K6Ir2O9 (P2_1/c, no. 14) | r2SCAN | density: 4.24 g/cm³ | ΔE vs. competing phases: 5 meV/atom | cohesive energy: 3.99 eV/atom
Mn2GaO6 (P4_2/mnm, no. 136) | r2SCAN | density: 5.40 g/cm³ | ΔE vs. competing phases: 106 meV/atom | cohesive energy: 4.74 eV/atom | total DOS at the Fermi energy: 0.52 per eV per atom